Computed values

Compound; Symmetry; Case; Theory; Remark; Net spin moment of the cell [μB]; Largest spin moment on one atom [μB]
cubic Hf3N4; I-43d; Co substituting for Hf, 1 in 12; LDA; doubtful; 0.180; 0.083